YAuO2 (P63/mmc), (10-10)-oriented surface, 6.1 Å film | r2SCAN | VBM depth below vacuum: 5.75 eV
Ti7Bi (I4/mmm) | HSE06 | DOS near EF (about ±0.4 eV): 0.757 states/eV per atom
AgSn (I4/m), (100) surface, 10.6 Å film | HSE06 | WF: 4.22 eV
HfPd4Zn5 (P4/mmm), (101)-oriented surface, 12.1 Å film | HSE12 | WF: 4.18 eV
NbMo2Al8 (C2/m), (100) surface, 13.6 Å film | r2SCAN | WF: 3.85 eV
IrPd3 (I4/mmm), neutral antisite palladium on the iridium sublattice (PdIr), 32-atom cell, Ir-rich | HSE06 (remark: doubtful: it includes the strain energy of another functional's geometry) | defect formation enthalpy ΔHf: -1.12 eV
cubic strontium titanium oxide, neutral antisite titanium on the strontium sublattice (TiSr), 40-atom cell, from the pure elements | SCAN+rVV10 (remark: doubtful: it includes the strain energy of another functional's geometry) | defect formation enthalpy ΔHf: 4.54 eV
Sc5TiRu6 (Cmmm), neutral ruthenium vacancy (VRu) (next to 6 Ru, 6 Sc and 2 Ti), 36-atom cell, from the pure elements | HSE06 (remark: doubtful: it includes the strain energy of another functional's geometry) | defect formation enthalpy ΔHf: 1.99 eV